Simulation summary

the reaction SiCl2F2* → SiClF2* + Cl* on Si-terminated Mo5Si3(110) was studied in RPBE//rev-vdW-DF2 (remark: the reactant is unbound in this method, so this means little), where its activation barrier from the adsorbed reactant equals 0.79 eV. SiCl3* scission to SiCl2* + Cl* over Ni-terminated δ-phase Ni2Si (100) (lattice axes b < a < c) carrying 5.7 preadsorbed SiCl per nm² (cell cross-section 1.05 nm^2) was studied in optB88-vdW//rev-vdW-DF2 (remark: the same calculation in rev-vdW-DF2 missed its lab check on clean surfaces' barriers; the layer rearranges into a higher form than its reference, and a lower one may exist), where its activation barrier from the adsorbed reactant equals 0.09 eV, its reverse activation barrier from the separately adsorbed products equals 0.72 eV and its energy of the transition state less that on the clean surface, both relative to the gas equals 0.99 eV. Within optB88-vdW//rev-vdW-DF2, the surface reaction SiH3N(C(CH3)(NCH(CH3)2))(CH(CH3)2)(ads) → SiH2N(C(CH3)(NCH(CH3)2))(CH(CH3)2)(ads) + H(ads) on CoSi(100) with Co/Si termination (remark: the same calculation in rev-vdW-DF2 missed its lab check; a lower, chelated state may have been missed; it probably has a faster way to split) is found to have an activation barrier from the adsorbed reactant of 0.50 eV. the reaction Mo(CH2CHCH2)Cp(CO)2* → Mo(cyclo[CCHCHCHCH])(CH2CHCH2)(CO)2* + H* on Mo(321) precovered with 1.8 CH2CHCH2 per nm² (1.67 nm² cell) was studied in RPBE//rev-vdW-DF2 (remark: the layer rearranges into a higher form than its reference, and a lower one may exist; an adsorbate's ring lies on the surface, and has nearly left its metal; the search may have missed a lower arrangement of the layer), where its activation barrier from the adsorbed reactant equals 1.04 eV. CHCHCCO(ads) → CHCHC(ads) + CO(ads) on Ir(100) was studied in optB88-vdW//rev-vdW-DF2 (remark: the same calculation in rev-vdW-DF2 missed its lab check), where its activation barrier from the adsorbed reactant equals 0.44 eV. Within optB88-vdW//rev-vdW-DF2, WOF4(a) → WF4(a) + O(a) on Si-terminated t-WSi2(112) predosed to a coverage of 7.2 H atoms/nm² (cell cross-section 1.24 nm^2) (remark: the same calculation in rev-vdW-DF2 missed its lab check on clean surfaces' barriers; DFT didn't follow the whole path) is found to have an activation barrier from the adsorbed reactant of 1.24 eV and an energy of the transition state relative to the gas-phase reactant of 0.63 eV. Within RPBE//rev-vdW-DF2, the reaction C2* → 2 C* on Si/Ti-terminated Ti5Si3(0001) (remark: the program warned about an electronic state; an adsorbed atom has sunk below the surface) is found to have an activation barrier from the adsorbed reactant of 0.35 eV. Within r2SCAN+rVV10//rev-vdW-DF2, the reaction RuH* → Ru* + H* on Al/Ru-terminated RuAl(110) (remark: the same calculation in rev-vdW-DF2 missed its lab check; the slab's lower magnetic state isn't used) is found to have an activation barrier from the adsorbed reactant of 0.04 eV. Within RPBE//rev-vdW-DF2, RuCl2(CO)3(a) → RuCl(CO)3(a) + Cl(a) on the Ru(0001) surface with a preadsorbed hydrogen density of 9.8 atoms/nm² (cell cross-section 1.02 nm^2) is found to have an activation barrier from the adsorbed reactant of 0.06 eV, an energy of the transition state relative to the gas-phase reactant of -1.42 eV and an energy of the transition state less that on the clean surface, both relative to the gas of 1.27 eV. Within r2SCAN+rVV10//rev-vdW-DF2, the reaction Rh(EtCp)(chd)* → Rh(EtCp)* + chd* on Rh(111) precovered with 7.6 O per nm² (1.57 nm² cell, chd: 1,3-cyclohexadiene) (remark: the same calculation in rev-vdW-DF2 missed its lab check on clean surfaces' barriers; the energy of spin polarization is rev-vdW-DF2's; the layer rearranges into a lower form than its reference; includes a transfer of charge that depends on the cell, and is probably overstated; the layer has a lower arrangement that the search missed; counts from the reactant's rearranged layer; the top may be too high, as its layer is in a higher form than the reactant's; the search may have missed a lower arrangement of the layer; DFT didn't follow the whole path; the slab's lower magnetic state isn't used) is found to have an activation barrier from the adsorbed reactant of 0.74 eV. the reaction Al(N(CH3)2)3* → Al(N(CH3)2)2* + N(CH3)2* on Al-terminated θ-CuAl2(001) precovered with 3.8 N(CH3)2 per nm² (cell cross-section 1.83 nm^2) was studied in RPBE//rev-vdW-DF2 (remark: the surface itself rearranges; the layer rearranges into a higher form than its reference, and a lower one may exist; the reactant is unbound in this method, so this means little), where its activation barrier from the adsorbed reactant equals 1.13 eV. the reaction TiCpCl3* → TiCpCl2* + Cl* on Al-terminated Al3Ti(110) precovered with 7.1 CH3 per nm² (1.4 nm² cell) was studied in rev-vdW-DF2 (remark: this method missed its lab check on clean surfaces' barriers; an adsorbed state may be short-lived; the layer has a lower arrangement that the search missed; the saddle has no imaginary mode on a rigid slab; the program warned about an electronic state; the search may have missed a lower arrangement of the layer; the layer is metastable), where its activation barrier from the adsorbed reactant equals 0.97 eV. the reaction Al(dmap)I2* → Al(dmap)I* + I* on Al/Cu-terminated η2-CuAl(001) (axes b < c < a) (dmap: 1-dimethylamino-2-propoxide) was studied in r2SCAN+rVV10//rev-vdW-DF2 (remark: the same calculation in rev-vdW-DF2 missed its lab check), where its activation barrier from the adsorbed reactant equals 0.42 eV and its energy of the transition state relative to the gas-phase reactant equals -2.16 eV. Within RPBE//rev-vdW-DF2, the reaction MoH2Cp2* → MoHCp2* + H* on Si-terminated tetragonal MoSi2(112) precovered with 3.6 N(CH3)2 per nm² (cell cross-section 1.65 nm^2) (remark: the reactant is unbound in this method, so this means little) is found to have an activation barrier from the adsorbed reactant of 1.06 eV. the reaction CH3* → CH2* + H* on Si-terminated Mo3Si(110) precovered with 7.4 CH3 per nm² (cell cross-section 1.35 nm^2) was studied in rev-vdW-DF2 (remark: this method missed its lab check on clean surfaces' barriers; the layer has a lower arrangement that the search missed; the barrier may be too high, as the path starts above the reactants' lowest state), where its activation barrier from the adsorbed reactant equals 1.03 eV and its energy of the transition state less that on the clean surface, both relative to the gas equals 0.91 eV. the reaction Al(CH3CH(CH2)CH3)2(iPr-amd)* → Al(CH3CH(CH2)CH3)(iPr-amd)* + CH3CH(CH2)CH3* on Al-terminated Ni2Al3(10-11) (iPr-amd: N,N'-diisopropylacetamidinate) was studied in optB88-vdW//rev-vdW-DF2 (remark: the same calculation in rev-vdW-DF2 missed its lab check), where its activation barrier from the adsorbed reactant equals 0.72 eV and its energy of the transition state relative to the gas-phase reactant equals -1.12 eV. SiCl2F2* → SiCl2F* + F* on Ru/Si-terminated CsCl-type RuSi(110) with 12.3 F/nm² preadsorbed (cell cross-section 0.97 nm^2) was studied in r2SCAN+rVV10//rev-vdW-DF2 (remark: the same calculation in rev-vdW-DF2 missed its lab check on clean surfaces' barriers; the surface itself rearranges; the layer rearranges into a lower form than its reference; the layer has a lower arrangement that the search missed; counts from the reactant's rearranged layer; may include a further rebuilding of the surface; only an estimate, as no saddle converged), where its activation barrier from the adsorbed reactant equals 2.17 eV. the decomposition of Si3H8* into SiH3SiH2SiH2* and H* over Si-terminated C54 TiSi2(111) with CH3CH(CH3)O preadsorbed at 4.4 × 10¹⁴ cm⁻² (cell cross-section 1.36 nm^2) was studied in optB88-vdW//rev-vdW-DF2 (remark: the same calculation in rev-vdW-DF2 missed its lab check on clean surfaces' barriers; the surface itself rearranges; the layer rearranges into a lower form than its reference; an adsorbed state may be short-lived; it may split as it lands; the layer has a lower arrangement that the search missed; the saddle has no imaginary mode on a rigid slab; counts from the reactant's rearranged layer; the top may be too high, as its layer is in a higher form than the reactant's; the search may have missed a lower arrangement of the layer; the barrier may be too low, as DFT didn't follow the whole path), where its activation barrier from the adsorbed reactant equals 2.27 eV. SiI2CH2CHCH2(ads) → CH2CHCH2(ads) + SiI2(ads) on NiSi(010) (Ni–Si termination, axis order b < a < c) was studied in optB88-vdW//rev-vdW-DF2 (remark: the same calculation in rev-vdW-DF2 missed its lab check; further bonds break past the saddle), where its activation barrier from the adsorbed reactant equals 1.49 eV. Within rev-vdW-DF2, Si2Cl6* → 2 SiCl3* on Si-terminated NiSi2(111) with 15.6 nm⁻² of preadsorbed Si (cell cross-section 1.15 nm^2) (remark: this method missed its lab check on clean surfaces' barriers; a lower path, on which other bonds change too, may exist; only an estimate, as no saddle converged; further bonds break past the saddle) is found to have an activation barrier from the adsorbed reactant of 2.16 eV and an energy of the transition state relative to the gas-phase reactant of 1.71 eV. Within optB88-vdW//rev-vdW-DF2, the reaction HfCpNCl2* → HfCpCl2* + N* on Hf/N-terminated HfN(100) (remark: the same calculation in rev-vdW-DF2 missed its lab check; the saddle has no imaginary mode on a rigid slab) is found to have an activation barrier from the adsorbed reactant of 1.96 eV. Within rev-vdW-DF2, the reaction Ni(tmeda)Cl2* → NiCl2* + tmeda* on Al-terminated NiAl(100) (tmeda: tetramethylethylenediamine) (remark: this method missed its lab check; the barrier may be far too high, as the path may not begin at the reactant's lowest pose; it probably has a faster way to split; only an estimate, as no saddle converged) is found to have an activation barrier from the adsorbed reactant of 1.12 eV and an energy of the transition state relative to the gas-phase reactant of -4.08 eV. the reaction Mo(PF3)5* → Mo(PF3)4* + PF3* on Mo/N-terminated β-Mo2N(001) was studied in rev-vdW-DF2 (remark: this method missed its lab check; the path may rise further; a lower path, on which other bonds change too, may exist; only an estimate, as no saddle converged), where its activation barrier from the adsorbed reactant equals 0.58 eV. Within optB88-vdW//rev-vdW-DF2, the reaction Al(CH3)F* → Al(CH3)* + F* on Al/Rh-terminated RhAl(110) precovered with 6.9 Al(CH3) per nm² (cell cross-section 1.01 nm^2) (remark: the same calculation in rev-vdW-DF2 missed its lab check on clean surfaces' barriers; the layer rearranges into a higher form than its reference, and a lower one may exist; an adsorbed state may be short-lived; the saddle has no imaginary mode on a rigid slab; the surface itself rearranges) is found to have an activation barrier from the adsorbed reactant of 1.43 eV. Zr–I bond cleavage in ZrI* on Al-terminated D0₂₃-ZrAl3(110) was studied in rev-vdW-DF2 (remark: this method missed its lab check), where its activation barrier from the adsorbed reactant equals 0.96 eV. Within r2SCAN+rVV10//rev-vdW-DF2, hydrogen transfer from CH2CCHCCH2* to the Sc/Si-terminated ScSi(010) surface (c < a < b axis convention) to give CH2CCCCH2* and H* (remark: the same calculation in rev-vdW-DF2 missed its lab check) is found to have an activation barrier from the adsorbed reactant of 1.39 eV. Within RPBE//rev-vdW-DF2, the decomposition step of surface-bound cyclic CH2CH2CH2CH2CHCH to cyclic CH2CH2CH2CHCHCH plus adsorbed H on Pt(111) is found to have an activation barrier from the adsorbed reactant of 0.92 eV and an energy of the transition state relative to the gas-phase reactant of 0.68 eV. Within r2SCAN+rVV10//rev-vdW-DF2, CoH(PF3)4* → Co(PF3)4* + H* on Co/Si-terminated CoSi2(110) (remark: the same calculation in rev-vdW-DF2 missed its lab check) is found to have an activation barrier from the adsorbed reactant of 0.59 eV and an energy of the transition state relative to the gas-phase reactant of -0.06 eV. Within rev-vdW-DF2, the reaction Hf(CH3O)(MeCp)(CH3)* → Hf(MeCp)(CH3)* + CH3O* on Si-terminated HfSi(210) (axes b < c < a) (remark: this method missed its lab check) is found to have an activation barrier from the adsorbed reactant of 1.28 eV. the reaction TaH2Cp2* → TaHCp2* + H* on N-terminated ε-TaN(10-11) was studied in optB88-vdW//rev-vdW-DF2 (remark: the same calculation in rev-vdW-DF2 missed its lab check; an adsorbate's ring lies on the surface, and has nearly left its metal), where its activation barrier from the adsorbed reactant equals 0.28 eV. the reaction AlH3(N(CH3)3)* → AlH2(N(CH3)3)* + H* on Al/Ir-terminated IrAl(110) precovered with 15.6 Ir per nm² (cell cross-section 1.02 nm^2) was studied in rev-vdW-DF2 (remark: this method missed its lab check on clean surfaces' barriers; a bond is so stretched that an adsorbate may be little more than its pieces; an adsorbed state may be short-lived; it may split as it lands), where its activation barrier from the adsorbed reactant equals 0.10 eV. the surface reaction SiHCl3_ad → SiHCl2_ad + Cl_ad on Si-terminated NbSi2(10-12) in the presence of 11.7 coadsorbed F per nm² (cell cross-section 1.53 nm^2) was studied in optB88-vdW//rev-vdW-DF2 (remark: the same calculation in rev-vdW-DF2 missed its lab check on clean surfaces' barriers; the surface itself rearranges; the layer rearranges into a lower form than its reference; the layer has a lower arrangement that the search missed; the barrier may be too high, as the path starts above the reactants' lowest state; counts from the reactant's rearranged layer; the top may be too high, as its layer is in a higher form than the reactant's; may include a further rebuilding of the surface), where its activation barrier from the adsorbed reactant equals 1.55 eV.